Silver replacing antimony in monoclinic BiSbTe3 (P2/m) (chemically ordered alloy) was studied in r²SCAN+rVV10, where its Ag–Te nearest-neighbour bond length for charge -2 equals 2.73 Å and its displacement of Ag from the lattice site in charge state -2 equals 1.02 Å.